DFT results

PBEsol gives Rh-site Fe (next to 2 Cu, 6 Mg and 6 Rh) in Mg5Rh6Cu (C2/m, monoclinic) (1 of 12 replaced) a substitution energy of 0.74 eV.